Computed values

1. Zr5HfN6 in C2/m, #12: DFT-PBEsol lowest ω_opt(Γ) (< 0 if imaginary) 125.1 cm⁻¹
2. 8H-SiC: GFN1-xTB (tight binding) harmonic mean of the directional hole effective masses 0.891 m₀; vs measured: SiC (6H, P63mc): hole mass = 1 m_e (single overall value)